Computed values

Crystal & Space group & Method & States at the Fermi level [per eV per atom] \\
\hline
La3Mg3Ir2Pd intermetallic & #189 & r2SCAN & 0.59 \\
calcium rhodium antimonide CaRh2Sb2 & #129 & r2SCAN & 0.51 \\
Sc6PdGa5 & Cmmm & r2SCAN & 0.59 \\
AgSn3Se4 & Cmmm & r²SCAN+rVV10 & 0.41 \\
calcium silver germanide Ca3Ag2Ge4 & #12 & r2SCAN & 0.38 \\
Sc2GeSi & P21/m & r2SCAN & 0.46 \\
zirconium rhodium silicide ZrRh5Si & #123 & r2SCAN & 0.64 \\
Hf3Al intermetallic & #194 & r2SCAN & 0.53 \\
yttrium copper silicide YCuSi3 & #10 & r2SCAN & 0.16 \\
barium platinum silicide BaPtSi2 & #59 & r2SCAN & 0.36 \\
YSc2MgPt4 intermetallic & #166 & r2SCAN & 0.56 \\
Pd2Zn5 & P4/mbm & r2SCAN & 0.36 \\